Computed values

Crystal, Space group, Case, Theory, Remark, Result
actinium thorium niobium oxide AcTh2NbO8, I-42m, -, r²SCAN, -, cell volume per atom 15.2 A^3/atom
rubidium platinum gallium germanide RbPtGa4Ge2, P4/mmm, -, r²SCAN+rVV10, -, calculated E_gap 0.00 eV
potassium aluminum germanide KAl3Ge, P4/nmm, -, r²SCAN+rVV10, -, net magnetization 0.00 μ_B/atom
Ca-Ni-Pt compound CaNi5Pt42, P-3m1, (0001) facet, RPBE, "on the CaPt3 side of (0001), O next to Ca and Pt, H to Pt", RPBE dissociative adsorption energy of H2O (adjacent fragments) -0.29 eV
Sc-Au compound ScAu2, I4/mmm, (112) facet, r²SCAN, -, surface energy σ 1.38 J/m²
La2SiO3S2(100) surface, I4/m, -, r²SCAN, -, surface energy σ 0.79 J/m²
(SF6)(F2), P-1, (02-1) facet, r²SCAN+rVV10, perhaps lowered by a distortion, surface energy σ 0.08 J/m²
Ta6Ga2Ge9As, C2, -, r²SCAN, -, ΔEf -0.23 eV per atom